Calculated properties

When the nearest metal to an H on metal at an O vacancy holding one H (charge +1) in amorphous In-Zn-O with In:Zn = 1:2 is calculated with LAK on r²SCAN geometries (remark: such values missed their lab check; a learned potential made the glass; some sites include a lasting rearrangement of the glass), the site-averaged magnitude of the ⁶⁷Zn NMR quadrupolar coupling C_Q (5 such Zn sites) is 22.1 MHz, the minimum magnitude of the ⁶⁷Zn quadrupolar coupling constant C_Q over 5 sites where that atom is Zn is 17.7 MHz, the maximum magnitude of the ⁶⁷Zn quadrupolar coupling constant C_Q over 5 sites where that atom is Zn is 27.8 MHz and the 1σ variation over 5 Zn sites in the unsigned ⁶⁷Zn NMR quadrupolar coupling C_Q is 4.6 MHz.

When the reaction Al-O + H2O → Al-OH + H-O of one molecule with one Al-O bond in amorphous HfAl2O5 (at one 1.75 Å bond picked as typical, with the attacked Al bonded to 4 O, and the leaving O to 1 Al and 2 Hf at angles of 96° and 126° to the bond) is calculated with r²SCAN on r²SCAN+rVV10 geometries (remark: the same calculation in r2SCAN+rVV10 missed its lab check on reaction energies; a learned potential made the glass; other bonds change too; the search is unsure in glasses with a metal; the attacked bond doesn't fully break; includes a lasting rearrangement of the glass), the overall reaction energy from the free gas molecule and guest-free glass to the product (negative if downhill) is 0.62 eV.

We ran PBE0-D3(BJ)//ωB97X-D3(BJ) on the gas-phase ion-pair formation e⁻ + SiCl(NMe2)3 → Si(NMe2)3⁺ + Cl⁻ + e⁻ (remark: not checked against measurements) and found that its 0 K thermochemical threshold energy is 6.45 eV.

We ran CCSD(T)//ωB97X-D3(BJ) on the gas-phase dissociation CrOBr2 → CrBr2 + O (remark: not checked against measurements; some of this molecule's thresholds have a large triples correction; spin-contaminated) and found that its dissociation energy at 0 K is 4.99 eV.

We ran r²SCAN+rVV10 on the band of the P-H stretch of PH2 bonded to Si (2 modes per cell) at the reacting site after the step PH3(g) → PH2* + H* (at two bonded surface atoms (bare Si and bare Si)) on otherwise H-covered Si(110) (1.3 nm² cell) (remark: the product may have lower forms) and found that its bond length averaged over the stretching bonds is 1.419 Å and its Cartesian IFC between the bonded atoms in the bond direction is 19.9 eV/Å².

When the reaction MoOCl4(g) → Mo(s) + 2 Cl2(g) + 1/2 O2(g) is calculated with r²SCAN+rVV10//rev-vdW-DF2 (remark: this method missed its lab check, putting depositions too far uphill), the ΔE_rxn (electronic) is 7.02 eV, the Gibbs free energy change at 200 °C for gaseous reactants and products each at 1 bar is 6.03 eV, the Gibbs free energy change at 300 °C for gaseous reactants and products each at 1 bar is 5.84 eV and the Gibbs free energy change at 400 °C for gaseous reactants and products each at 1 bar is 5.65 eV.

When the gas-phase dissociative ionization e⁻ + SiF3(SMe) → SiF2(SMe)⁺ + F + 2 e⁻ is calculated with PBE0-D3(BJ)//ωB97X-D3(BJ) (remark: not checked against measurements), the 0 K thermochemical threshold energy is 14.20 eV.

When the product complex of the gas-phase ligand exchange IrCl(CO)3 + BH3 → IrH(CO)3 + BH2Cl (singlet) is calculated with ωB97X-D3(BJ), the d(Ir–Cl) for the bond broken by the reaction is 3.56 Å, the Mayer bond index of the Ir-Cl bond that the reaction cleaves is 0.00, the d(B–H) for the bond broken by the reaction is 1.34 Å, the Mayer bond index of the B-H bond that the reaction cleaves is 0.55, the Ir–H distance (bond formed in the reaction) is 1.82 Å and the MBO(Ir–H) for the bond formed during the reaction is 0.38.

We ran r2SCAN meta-GGA on the Ir_{Hf} defect in monoclinic HfO₂ in #14 (net spin 1 μB at charge -4 and 0 μB at charge -5, in a metastable form at charge -5) (remark: one charge is never the lowest (negative U); an unsure charge correction; such energies were too low in their lab check) and found that its vertical photoionisation energy for electron release from charge state -5 is 1.42 eV.

When the Sn_{Si} defect in alpha-quartz O₂Si in #154 (charge -1, spin 1/2, about C1 symmetry, nucleus: O with 2 Si at 1.61 to 1.62 Å, 3.33 Å from the atom with the most spin) is calculated with r²SCAN on HSE06 geometries (remark: a lower, rearranged state exists), the electric quadrupole interaction constant eQV_zz/h of O-17 is -5.27 MHz and the Voronoi spin population of the atom is 0.038 electrons.

We ran rev-vdW-DF2 on the reaction Si3H8* → SiH3SiH2SiH2* + H* on Si-terminated C54-TiSi2(111) precovered with 10.3 Cl per nm² (1.36 nm² cell) (remark: this method missed its lab check on clean surfaces' barriers; the surface itself rearranges; the layer rearranges into a lower form than its reference; an adsorbed state may be short-lived; the layer has a lower arrangement that the search missed; counts from the reactant's rearranged layer; the top may be too high, as its layer is in a higher form than the reactant's; may include a further rebuilding of the surface) and found that its E_a of the reverse step, with the products adsorbed apart as the reference is 1.75 eV.

When layered hexagonal GaN doped with 8.33 cat% Lu, held flat (stress-free, one quasi-random Ga44Lu4N48 cell) is calculated with r²SCAN+rVV10 (remark: not checked against measurements), the cell length a is 3.355 Å and the lattice parameter c is 4.685 Å.